r2SCAN gives a near-interface O vacancy with S incorporated in an amorphous Al2O3/bixbyite In2O3(001) stack (0.1 Å deep in a-Al2O3, measured from interface 1) (remark: one site in one model; the same calculation in HSE06 missed its lab check) an ε(+2/0) relative to the valence band maximum of bixbyite In2O3 of 1.03 eV.